GGA-PBEsol run on scheelite-type GeHfO4, La-for-Hf substitution (LaHf), substitution level 1/4 finished: substitution energy = 3.30 eV
BEEF-vdW run on Ga2Ir in P-62m, In-for-Ga substitution (InGa) (12-fold site), substitution level 1/18 finished: average DOS within approximately ±0.4 eV of the Fermi level = 0.327 states/eV per atom
SCAN+rVV10 run on CdMgSe4Zn2 in I-42m, Cu-for-Mg substitution (CuMg), substitution level 1/5 finished: net magnetic moment of the simulation cell (spin only) = 0.999 μB, maximum local spin moment = 0.312 μB
LDA run on Co6Ge4HfSi2 in P312, Zn-for-Ge substitution (ZnGe) (site 1 of 3), substitution level 1/12 (remark: doubtful: the cells may differ in a second way, such as a distortion that only some of them made, so their differences needn't come from the stated change) finished: average DOS within approximately ±0.4 eV of the Fermi level = 0.618 states/eV per atom
GGA-PBEsol run on Tb2O3 in P-3m1, (0001) surface, 17.3 Å film finished: net spin moment = 2.40 μ_B/atom
GGA-PBEsol run on As5Ga8P3 in Cm, N-for-P substitution (NP) (site 3 of 3), substitution level 1/6 finished: substitution energy = 1.15 eV
r2SCAN+D3(BJ) run on C2SiSn in R3m, Bi-for-Sn substitution (BiSn), substitution level 1/7 finished: average DOS within approximately ±0.4 eV of the Fermi level = 0.116 states/eV per atom
SG4 run on Hf2N4ScZr in P2/m, neutral N monovacancy (VN) (next to 3 Hf, 1 Sc and 2 Zr), relative to the pure elements, supercell of 32 atoms (remark: doubtful: it includes the strain energy of another functional's geometry) finished: E_f = 3.57 eV
GGA-PBEsol run on Nb5PdTa2 in I4/mmm finished: average DOS within approximately ±0.4 eV of the Fermi level = 0.972 states/eV per atom
r²SCAN run on Ir5Ru in Cmmm, (100) face, film thickness 3.8 Å finished: surface energy per unit area = 3.22 J m-2
SOGGA run on C2N3Zr5 in I4/mmm, (110) face, film thickness 9.2 Å finished: workfunction = 2.71 eV
MACE-MPA-0 (machine-learned potential) run on CoFe7Mn2 in P1 finished: incompressibility = 148 GPa
r²SCAN run on Pd2Si in Fm-3m, Bi-for-Si substitution (BiSi), substitution level 1/8 finished: a-axis lattice constant = 5.784 angstrom, mean dopant-site bond length (CN = 8) = 2.713 angstrom, volume change per atom = 4.943 %
HSE run on IrZnGa4 in I4/mcm, neutral Zn-on-Ga antisite, 24-atom cell, from the pure elements (remark: doubtful: it includes the strain energy of another functional's geometry) finished: E_f = 0.33 eV
GGA-PBEsol run on Fe2Pd4S3Se in Cm finished: average DOS within approximately ±0.4 eV of the Fermi level = 0.537 states/eV per atom, mixing enthalpy with respect to Ibam FePd2Se2 and Ibam FePd2S2 = 3.455 meV per atom
r²SCAN run on Mg5Rh6Si in Cmmm finished: average DOS within approximately ±0.4 eV of the Fermi level = 0.421 states/eV per atom